Computed values

crystal & space group & functional & r2SCAN volume at 300 K including vibrational effects [A^3/atom] \\
\hline
Pd3Cu3Sn2 & P-6m2 & r²SCAN, at 300 K with vibrations & 15.42 \\